r²SCAN run on Fe₁₅Ni in No. 221 finished: Fe 3d electron count per atom (filled states) = 6.8, occupied Fe 3d band center relative to the Fermi level = -2.38 eV, Ni 3d electron count per atom (filled states) = 8.7, occupied Ni 3d band center relative to the Fermi level = -2.88 eV